interstitial H near the interface between nitrided SiO2 and the polar faces of 4H-SiC, 1.0 Å into the 4H-SiC from interface 1, the Si face, (0001), of 4H-SiC against nitrided SiO2, bonded to 1 C + 1 Si at charge +1, bonded to 2 Si at charge -1 by HSE06 (remark: one site in one model; shallow levels aren't counted; its depth differs with its charge) → stable charge state q at EF = EV (4H-SiC) 1 e, lowest-formation-energy charge state at the 4H-SiC conduction band minimum -1 e